Computed values

BaZr(BO3)2 (barium zirconium borate) in R-3 by r2SCAN+rVV10 => magnetic moment per atom 0.00 μ_B/atom